- orthorhombic Mg2RhSr(001) (Cmcm), 12.0 Å thick: r2SCAN+SOC WF 3.30 eV